Computed values

intermetallic AgCu$_2$Al in Pm, No. 6 / WC / density of states within about 0.4 eV of the Fermi level: 0.280 states/eV per atom
ZrPt2Se4Te2 in P3m1, Ta substituting for Zr, 1 in 4 / rVV10 / density of states within about 0.4 eV of the Fermi level: 0.365 states/eV per atom
intermetallic Sc$_5$Ni$_2$Bi in I4/mcm, No. 140, neutral native Sc interstitial, 32-atom cell / MS0 / density of states within about 0.4 eV of the Fermi level: 0.952 states/eV per atom
Nb$_4$ZnC$_2$As in Amm2, No. 38 / DFT-PBEsol / density of states within about 0.4 eV of the Fermi level: 0.357 states/eV per atom
Y4SeS2 in R-3m, Cl substituting for S, 1 in 8 / DFT-PBEsol / density of states within about 0.4 eV of the Fermi level: 0.594 states/eV per atom
ordered W$_{0.25}$Mo$_{0.75}$Ge$_{1.25}$Si$_{0.75}$ in P4mm, No. 99, neutral W-site vacancy, 48-atom cell / r²SCAN-L / density of states within about 0.4 eV of the Fermi level: 0.231 states/eV per atom
intermetallic CaAuCu$_4$ in F$\bar{4}$3m, No. 216, neutral Ca antisite on the Au site, 24-atom cell / MVS / density of states within about 0.4 eV of the Fermi level: 0.411 states/eV per atom
Ti4AlAsN2 in P-6m2, neutral Al-on-Ti antisite (site 1 of 2), 32-atom cell / DFT-PBEsol / density of states within about 0.4 eV of the Fermi level: 0.452 states/eV per atom